Computed values

ZnBeS2 (space group Pna21), Li on Be's site | the study of a defect (r²SCAN+rVV10, against HSE06's band edges, with one trapped carrier's self-interaction removed) | E_f(defect) at EF = (EV + EC)/2 for the most favorable chemical potentials -0.39 eV
ZnGaGeAs3 (space group C2221) | a fit to the RPA's screening (on r²SCAN's bands) | screening parameter 1.20 Å⁻¹
Na3LiBe4Sb4 (space group P-3m1), (0001) surface | r²SCAN+rVV10 | γ_surf 0.40 J/m^2
Pd₃Se₆S₂ (space group R3̄, rhombohedral) | r²SCAN+rVV10 | V/N 20.1 Å3/atom
AgAlSn₂S₄ (space group P2₁/c, monoclinic), tin-site indium | derived from HSE06, and from the study of a defect (r²SCAN+rVV10, against HSE06's band edges) | energy distance of the dopant acceptor level from the valence or conduction band edge, whichever is closer 0.97 eV
Ti2V3Tc4 (space group P-3m1) | r²SCAN | rigidity modulus 105 GPa | modulus of elasticity 275 GPa
Be₃Ga₂Hf₃O₁₂ (space group Ia3̄d, cubic) | r²SCAN | formation energy per atom -3.07 eV/atom
LiPd₂Sn (space group Fm3̄m, cubic), (111) face | r²SCAN | γ_surf 1.02 J/m^2